Calculated properties

unpassivated silicon (100) in the p(2×2) tilted-dimer structure, Xe atom (no bond to the surface) of reacted XeF2 (split into Xe (with no bond to the surface) and 2 × F (on Si)), surface coverage 0.85 nm⁻²; PBEsol ΔSCF on r2SCAN+rVV10 geometries (remark: its lab check passed, but had no case like this; other products may be lower); BE(Xe 3d5/2) relative to E_vac of the surface prior to adsorption (single-line experimental calibration): 675.27 eV
amorphous Si₃N₄ (NH₂: 4.3 nm⁻², NH: 4.3 nm⁻²), Xe atom (no bond to the surface) of reacted XeF2 (split into Xe (with no bond to the surface) and 2 × F (on Si)), surface coverage 0.86 nm⁻²; PBEsol ΔSCF on r2SCAN+rVV10 geometries (remark: its lab check passed, but had no case like this; one small patch, and a learned potential made the glass; the surface is metastable, as it has a lower form; other products may be lower); BE(Xe 3d5/2) relative to E_vac of the surface prior to adsorption (single-line experimental calibration): 675.07 eV